First-principles data

compound, space group, theory, result
monoclinic CsAlSe₂, No. 15, HSEsol, calculated band gap 3.64 eV
HfAuZnIn, F-43m, GGA-PBEsol, "Drude plasma energy (mean over directions) 3.501 eV; resistivity times mean free path, ρλ (mean over directions) 23.99 10⁻¹⁶ Ω m²; Poisson's ratio (Hill average) 0.402; longitudinal speed of sound in a polycrystal 3.524 km/s; transverse speed of sound in a polycrystal 1.427 km/s; elastic Debye temperature 182.7 K"